DFT results

COSiZn in R3m / G0W0 with spin-orbit coupling / calculated bandgap: 3.56 eV